According to r2SCAN+U+rVV10, BiCoO6Y (Pna21) has a formation energy of -1.77 eV/atom.
According to r2SCAN+U, Cr2O6Sb (P42/mnm) has a formation energy of -2.02 eV/atom.
At the r2SCAN+rVV10 level, MnNb2S6Ta (P-3m1) shows a formation energy of -1.15 eV/atom.
According to r²SCAN, Ba3GaN4Ti (Pnna) has a formation energy of -0.97 eV/atom.
At the r²SCAN level, Ag2Pd5Si3 (P-1) shows a formation energy of -0.48 eV/atom.
According to r2SCAN+rVV10, Cs2Ga6Ge3Te14 (P-3m1) has a formation energy of -0.50 eV/atom.
At the r²SCAN level, BaCaMgTe3 (Cmcm) shows a formation energy of -1.67 eV/atom.
At the r2SCAN+rVV10 level, CoGa2VTe6 (P2/m) shows a formation energy of -0.30 eV/atom.
At the r2SCAN+rVV10 level, AsMg3P2Y (P21/m) shows a formation energy of -1.07 eV/atom.
According to r2SCAN+rVV10, Co2Zn3Sb4 (P21) has a formation energy of 0.00 eV/atom.
According to r²SCAN, Ca2LiMn2P3 (P63/mmc) has a formation energy of -0.99 eV/atom.
According to r2SCAN+rVV10, Be5P2Si (I-4m2) has a formation energy of -0.09 eV/atom.
According to r2SCAN+rVV10, AuHg2InTe4 (I-42m) has a formation energy of -0.20 eV/atom.
At the r2SCAN+rVV10 level, AuScTe3 (Pnma) shows a formation energy of -0.68 eV/atom.
At the r²SCAN level, N5Ta2V (P21/m) shows a formation energy of -1.08 eV/atom.
According to r²SCAN, Ru2SiO6 (P21) has a formation energy of -1.75 eV/atom.
According to r²SCAN, Ti2GeWN6 (Pc) has a formation energy of -0.82 eV/atom.
At the r²SCAN level, Be2CNSc (P3m1) shows a formation energy of -0.96 eV/atom.
At the r2SCAN+U level, InIrO5Ti (P-1) shows a formation energy of -2.00 eV/atom.
According to r²SCAN, AgAuO2Pt (P2/m) has a formation energy of -0.37 eV/atom.
According to r2SCAN+rVV10, NiSe4 (P21) has a formation energy of -0.17 eV/atom.
At the r²SCAN level, FeO2Sr (Cmcm) shows a formation energy of -2.18 eV/atom.
According to r²SCAN, C2NbOs6Ta (P4/mmm) has a formation energy of 0.18 eV/atom.
At the r2SCAN+rVV10 level, Au2CMoO6 (P-1) shows a formation energy of -1.21 eV/atom.